First-principles data

Bi3SbTe6 in R-3m, interstitial N, an ordered alloy
functional: r2SCAN+rVV10
Bader charge of the N atom (defect charge -1): -1.37 e

rhombohedral lanthanum aluminum oxide in R-3c, substitutional N on the O site
functional: DFT-r2SCAN
Bader charge of the N atom (defect charge +3): -0.46 e
Bader charge of the N atom (defect charge +1): -1.18 e
Bader charge of the N atom (defect charge 0): -1.60 e
Bader charge of the N atom (defect charge -1): -2.07 e